Computed values

| compound | symmetry | case | method | result | experiment |
|---|---|---|---|---|---|
| Cd5HgS5Se | P31m | - | PET-OMat-S (machine-learned potential) | modulus of rigidity (Hill average) 16.44 GPa; polycrystalline Young's modulus (Hill) 44.50 GPa; C11 73.57 GPa; C12 42.51 GPa; C13 35.13 GPa; C33 83.32 GPa | - |
| SrAg5 | P6/mmm | - | revPBE | computed E_gap 0.0 eV | - |
| γ-LiAlO₂ (001) surface | - | 7.9 Å film | HSE06@PBE | CBM depth below vacuum 2.2 eV | - |
| Al1 Ga1 N3 Sc1 (112̄0) surface | P3m1 | 7.6 Å film | PBEsol | CBM depth below vacuum 3.4 eV | - |
| ThCr2Si2-type BaCo₂As₂ | - | - | PBE | average volume per atom 20 A^3/atom | - |
| TiCuAl3 | P3m1 | (11-20) surface, 6.2 Å film | PBEsol | γ_surf 1.5 J/m^2 | - |
| O4 S1 Sn1 | - | atomically thin sheet | SCAN | computed E_gap 4.8 eV | - |
| Ca1 O6 Sr1 Ti2 | Fm3̄m | - | MACE-MPA-0+D3(BJ) (machine-learned potential) | heat of formation -3.4 eV/atom | - |
| Ta3Mo3N4 | P4mm | (110) surface, 6.5 Å film | r²SCAN | work function Φ 3.6 eV | - |
| Ag | - | (001)-oriented film, about 10 Å thick, with Fe for the outermost Ag | LDA | net magnetic moment μ 1.2 Bohr magnetons per atom | - |
| L12 TaCo₃ (111) surface | - | 6.3 Å film | PBE | γ_surf 2.8 J/m^2 | - |
| L21 Co₂FeSi (110) surface | - | 4.0 Å film | PBE | net magnetic moment μ 1.3 Bohr magnetons per atom | - |
| O5 Ti1 W1 | Pmm2 | - | PBE | average volume per atom 12 A^3/atom | - |
| wurtzite InN | - | P at the N position, 1 in 18 | PBE+D3(BJ) | computed largest spacing between adjacent energy levels near the Fermi level 0.200 eV; computed ε(lowest unoccupied) − ε(highest occupied) 0.000 eV | undoped InN (wurtzite, P63mc): band gap = 0.7 eV (298 K, approximate) |
| Ga1 N2 Sc1 (112̄0) surface | P3m1 | 6.8 Å film | PBE | γ_surf 1.3 J/m^2 | - |
| zinc blende SiGe | F4̄3m | - | r²SCAN | modulus of rigidity (Hill average) 63.88 GPa; polycrystalline Young's modulus (Hill) 153.0 GPa; C11 148.9 GPa; C12 52.04 GPa; C44 76.91 GPa | - |